| Formula | Space group | Functional | Remark | Result |
|---|---|---|---|---|
| trigonal HgCdMgS₃ | No. 156 | PBEsol | - | bulk modulus B0 60 GPa |
| RhCuAl2 | P4/mmm | PBEsol | - | mean atomic volume 13 Å^3/atom |
| trigonal InPd₂Au | No. 164 | PBEsol | doubtful | average band velocity magnitude at EF 6.430 10⁵ m/s |
| tetragonal Al₂ScInN₄ | No. 82 | PET-MAD-S 1.6 (machine-learned potential) | without LO-TO splitting | highest-frequency Γ mode without LO–TO splitting 704 cm-1 |